DFT results

MnFePdGa in F-43m by PBEsol => Debye temperature (elastic) 402.1 K
Li5HF4 in R-3m by PBEsol => Debye temperature (elastic) 759.5 K
InSe in Pnnm by PET-OMAD-S (machine-learned potential) => Debye temperature (elastic) 187.7 K; vs experiment: InSe (hexagonal): Debye temperature = 190 K
Sc2PdRh in P4/mmm by PBEsol => Debye temperature (elastic) 322.0 K
Li2LaGaO4 in I-42m by GAM => Debye temperature (elastic) 419.1 K
K3SbSe3 in R3m by PBEsol => Debye temperature (elastic) 145.9 K
KLaBaF6 in P3 by r2SCAN (remark: doubtful) => Debye temperature (elastic) 315.9 K
In3AlPSb3 in Amm2 by PBEsol => Debye temperature (elastic) 229.4 K